Calculated properties

SnC (P3m1) / PET-OMat-S (machine-learned potential) / lowest zone-center optical phonon frequency (negative if imaginary) 67.39 cm-1
MoWS2Se2 (P-6m2, no. 187), biaxially strained by +2.4% in the (0001) plane / PBE+D3(BJ) / lowest zone-center optical phonon frequency (negative if imaginary) 30.43 cm-1
NbTaK2O6 (P4/mmm, no. 123), under uniaxial strain of +4.5% in the [100] direction / r2SCAN+SOC / lowest zone-center optical phonon frequency (negative if imaginary) -364.7 cm-1
TeSe5 (C2), at 3 GPa / GGA-PBE / lowest zone-center optical phonon frequency (negative if imaginary) 48.59 cm-1
RuPt (P4/mmm), -0.8% biaxial strain in the (001) plane / PET-OMAD-S (machine-learned potential) / lowest zone-center optical phonon frequency (negative if imaginary) 164.4 cm-1
anti-Ruddlesden–Popper Ca4As2O (I4/mmm), -1% uniaxial strain along [001] / MACE-MPA-0 (machine-learned potential) / lowest zone-center optical phonon frequency (negative if imaginary) 85.96 cm-1
MoNb3Ta2C6 (P3m1, no. 156) / PET-OMat-S (machine-learned potential) / lowest zone-center optical phonon frequency (negative if imaginary) 60.10 cm-1
CuSbS2 (R-3m, no. 166) / SevenNet-0 (machine-learned potential) / lowest zone-center optical phonon frequency (negative if imaginary) -119.2 cm-1
hcp Ag (P63/mmc, no. 194) / MACE-MPA-0 (machine-learned potential) / lowest zone-center optical phonon frequency (negative if imaginary) 62.43 cm-1
ZrCs4GeCl12 (R-3m, no. 166) / GGA-PBEsol / lowest zone-center optical phonon frequency (negative if imaginary) 26.23 cm-1 / average ε∞ 3.031 / static refractive index n(0) averaged over directions 1.741
Al3InP2Sb2 (R3m, no. 160) / SevenNet-0 (machine-learned potential) / lowest zone-center optical phonon frequency (negative if imaginary) 38.69 cm-1
SnInNi2 (Fm-3m, no. 225) / GGA-PBEsol / lowest zone-center optical phonon frequency (negative if imaginary) 108.7 cm-1
BC2N (Pmm2, no. 25), +4.5% strain along the [010] axis, no transverse cell relaxation / GGA-PBE / lowest zone-center optical phonon frequency (negative if imaginary) 503.5 cm-1 / average ε∞ 6.140
tausonite (TiSrO3), biaxially strained by -0.8% in the (001) plane / DFT-LDA (remark: doubtful) / lowest zone-center optical phonon frequency (negative if imaginary) -71.71 cm-1
zinc-blende SiGe (F-43m), +1.6% biaxial strain in the (110) plane, other dimensions held / GFN1-xTB (tight binding) / lowest zone-center optical phonon frequency (negative if imaginary) 307.7 cm-1
Sn2GeSiO8 (C2, no. 5) / MACE-MPA-0 (machine-learned potential) / lowest zone-center optical phonon frequency (negative if imaginary) 58.22 cm-1
TiHfO2 (P321, no. 150) / CHGNet 0.3.0 (machine-learned potential) / lowest zone-center optical phonon frequency (negative if imaginary) -97.83 cm-1
ZnCd2MgS4 (Pm, no. 6) / r2SCAN+D4 / lowest zone-center optical phonon frequency (negative if imaginary) 41.62 cm-1 / average ε∞ 4.935 / static refractive index n(0) averaged over directions 2.221
HgCd5S3Se3 (Cm, no. 8) / MACE-MPA-0 (machine-learned potential) / lowest zone-center optical phonon frequency (negative if imaginary) 22.82 cm-1
4H-Ge, biaxially strained by -3% in the (0001) plane / Tersoff (force field) / lowest zone-center optical phonon frequency (negative if imaginary) 79.24 cm-1
ZrHfO4 (Pmmn, no. 59), biaxially strained by -1% in the (001) plane / GGA-PBEsol / lowest zone-center optical phonon frequency (negative if imaginary) 48.79 cm-1 / average ε∞ 5.357 / static refractive index n(0) averaged over directions 2.314
BiCaLi (F-43m, no. 216) / revPBE / lowest zone-center optical phonon frequency (negative if imaginary) 155.3 cm-1
MnCo5Pd2 (P3m1) / MACE-MPA-0 (machine-learned potential) / lowest zone-center optical phonon frequency (negative if imaginary) 42.04 cm-1
MoWNb2Si8 (Cmm2, no. 35) / PET-OMAD-S (machine-learned potential) / lowest zone-center optical phonon frequency (negative if imaginary) 120.9 cm-1